First-principles data

HSE06 hybrid DFT gives the (110) surface plane of AuIrHf$_{4}$ (space group P4/mmm) (9.1 Å film) a calculated bandgap energy of 0.00 eV. DFT-LDA predicts that Ir$_{2}$Ti (space group Fd-3m) has a density of electronic states g(E) within roughly 0.4 eV on either side of the Fermi level of 1.252 states/eV per atom. DFT-LDA predicts that the (010) surface plane of PtRhGe$_{2}$ (space group Pmn2$_{1}$) (11.1 Å film) (remark: doubtful: it includes the strain energy of another functional's geometry) has a γ$_{surf}$ of 2.27 J/m2. HSE06 hybrid DFT predicts that a substitutional Zr impurity at the Hf site in Nb$_{2}$Ti$_{3}$HfN$_{6}$ (space group P4/mmm) (1 in 4) has a density of electronic states g(E) within roughly 0.4 eV on either side of the Fermi level of 0.335 states/eV per atom. HSE06 hybrid DFT gives a neutral interstitial Kr atom in FeSr$_{2}$O$_{3}$ (space group Immm) (30-atom cell) a largest atomic spin magnetic moment of 3.519 μ_B. HSE06 hybrid DFT predicts that the (100) surface plane of Co$_{2}$CaSi$_{2}$ (space group I4/mmm) (7.7 Å film) has a density of electronic states g(E) within roughly 0.2 eV on either side of the Fermi level of 0.385 states/eV per atom. DFT (PBEsol) gives a substitutional Te impurity at the Cl site (18-fold site) in Ba$_{7}$F$_{12}$Cl$_{2}$ (space group P-6) (1 in 4) a calculated largest energy gap near the Fermi level of 4.144 eV and a calculated E$_{gap}$ (HOMO-LUMO) of 0.000 eV. DFT (PBEsol) predicts that a substitutional S impurity at the F site in CrAgTeF$_{2}$ (space group P2/m) (1 in 12) has a ΔE$_{sub}$ of 3.04 eV.